Simulation summary

- NiFeCl4 in Imma: GGA-PBE volume per atom 21 Å³ per atom
- orthorhombic TlCuHfSe<sub>3</sub> in Cmcm, orthorhombic: GGA-PBE volume per atom 24 Å³ per atom
- FeCr3O4(OH)4 in Cm: r²SCAN volume per atom 8 Å³ per atom
- tetragonal Cd<sub>2</sub>ZrF<sub>8</sub> in I-42m, tetragonal: r2SCAN0 volume per atom 13 Å³ per atom